LiTmNiSn in F-43m, No. 216 / r2SCAN / number of electrons in occupied 5d states per Tm atom: 2.5 / mean energy of the filled thulium 5d states measured from the valence band edge: -2.22 eV / number of electrons in occupied 3d states per Ni atom: 8.9 / mean energy of the filled nickel 3d states measured from the valence band edge: -1.71 eV / number of electrons in occupied 5s states per Sn atom: 1.3 / mean energy of the filled tin 5s states measured from the valence band edge: -8.05 eV
RbPr2CuS4 in Cmcm, No. 63 / HSE06 (remark: 4f levels left out) / calculated min. direct gap: 1.82 eV
La2InF2 in I4/mmm, No. 139 / r2SCAN / g(EF): 0.39 per eV per atom
C8H12HgN2S2 in C2/c, No. 15 / r2SCAN+rVV10 / me* along [101]: 0.21 m_0 / electron effective mass along [010]: 1.0 m_0 / effective mass of electrons at an angle of 6° to [10−1]: 4.9 m_0
Rb2SrI3Br in Immm, No. 71 / HSE06 / calculated energy gap: 4.6 eV
Ti2Nb8Mo in C2/m / r2SCAN / unscreened plasma energy of the conduction electrons: 4.62 eV / minimum Drude plasma frequency over polarization directions: 4.45 eV / lowest volume plasmon energy Ep: 10.55 eV / quasi-static Q_LSPR (−ε1/ε2) at 633 nm: 0.22 / solar-weighted absorptance of an optically thick sample: 31 % / visible transmittance T_vis at a film thickness of 10 nm: 22 %
YNi2Sn3 in I4/mmm / r2SCAN / interband part of Im ε(ω) at a photon energy of 3 eV: 15 / interband part of Im ε(ω) at a photon energy of 5 eV: 8.5
Ca3ScZn4 in P4/mmm, No. 123 / r2SCAN / avg. Bader charge (Ca): 1.28 e / avg. Bader charge (Sc): 1.43 e / avg. Bader charge (Zn): -1.32 e